Computed values

* decomposition of surface-bound CH₃CH₂OH to surface-bound CH₂CH₂OH and H on Rh(111) with 9.9 coadsorbed CO per nm², slab cell with a surface area of 1.01 nm²: harmonic transition-state theory on rev-vdW-DF2 (remark: this method missed its lab check on clean surfaces' barriers; any barrier to entering the layer is left out) log10 of the reaction probability per collision from the gas (300 °C, if the layer doesn't block it) -5.9
* the reaction Ru(C6H6)(chd)* → Ru(chd)* + C6H6* on Ru(0001) precovered with 10.1 H per nm², 1.59 nm² cell, chd: 1,3-cyclohexadiene: harmonic transition-state theory on r²SCAN+rVV10//rev-vdW-DF2 (remark: the same calculation in rev-vdW-DF2 missed its lab check on clean surfaces' barriers; the search may have missed a lower arrangement of the layer; the path may rise further; any barrier to entering the layer is left out; only an estimate, as no saddle converged; may be too fast, as any rise to the separated fragments isn't counted) log10 of the reaction probability per collision from the gas (300 °C, if the layer doesn't block it) 0.0
* dissociation of adsorbed MoOCl₄ into adsorbed MoCl₄ and O on Cl-precovered Mo(110) (8.0 Cl atoms per nm²), slab cell with a surface area of 1.12 nm²: harmonic transition-state theory on rev-vdW-DF2 (remark: this method missed its lab check on clean surfaces' barriers; the layer rearranges into a higher form than its reference, and a lower one may exist; any barrier to entering the layer is left out; may be too fast, as any rise to the separated fragments isn't counted) log10 of the reaction probability per collision from the gas (300 °C, if the layer doesn't block it) 0.0